First-principles data

formula; symmetry; functional; remark; compression modulus [GPa]
Hf7Mo; P4/mmm; PBEsol; -; 114
BaMg2Ni3; P4/mmm; PBEsol; -; 62
Ca4Ir2RuPtN4; Fmmm; PET-OMat-S (machine-learned potential); -; 102
TaW2; P6_3/mmc; HSE06; -; 276
KCuC2; P4/mmm; SevenNet-0 (machine-learned potential); -; 32
RuSn2; Fm-3m; HSE06; -; 124
Zn3Sn3S4Se2; C2/m; PET-MAD-S 1.6 (machine-learned potential); -; 56
C15 TaCo2; Fd-3m; MACE-MPA-0 (machine-learned potential); -; 241
CaPd2GeSi; P4/nmm; HISS; -; 105
BaSnHf2O6; Pmm2; SevenNet-l3i5 (machine-learned potential); -; 137
Ba4Sb2S; I4/mmm; PET-MAD-S 1.6 (machine-learned potential); -; 31
K5AgO2Te; P4/mmm; PBEsol; -; 24
Ti2W2C3; R-3m; PET-OMat-S (machine-learned potential); doubtful: the cell is unstable against strain in DFT; 180
Ta5VPtSb; Pmm2; PBEsol; -; 214
CuRuTi2; P4/mmm; PET-OMat-S (machine-learned potential); -; 156
Sc2GeTe; I-42d; PET-OMat-S (machine-learned potential); -; 43